With vdW-DF2, we obtain for CsNdO2 [R-3m, No. 166] (under 8 GPa pressure) (remark: doubtful: the cell isn't fully relaxed) a max. atomic spin moment ms of 2.846 Bohr magnetons.
With HSE06, we obtain for Al5P4As [I-4m2, No. 119] a theoretical band gap Eg of 2.20 eV.
Calculations on Heusler GdCu2In with LDA+U yield a magnetic moment of 1.79 μ_B/atom.
Calculations on RbCa4P2As [P4/mmm, No. 123] with HSE06 yield a mean atomic volume of 34.7 Å³/atom.
Calculations on MgNi2Al [P4/mmm, No. 123] with PET-OMat-S (machine-learned potential) yield a mean atomic volume of 13.0 Å³/atom.
Calculations on MgTiRhAl [F-43m] with LDA yield a c44 of 110.2 GPa, an isotropic Poisson ratio (VRH) of 0.302, a longitudinal sound velocity vl (polycrystalline) of 6.448 km/s, a vt (polycrystal) of 3.432 km/s and a Debye temperature derived from elastic moduli of 468.4 K.
With OFR2, we obtain for Cu2CoSiSe4 [Fmm2, No. 42] a max. atomic spin moment ms of 2.095 Bohr magnetons.
Calculations on MgCd3Zn3S7 [R3m, No. 160] with PBEsol yield a long-wavelength index of refraction (isotropic average) of 2.432.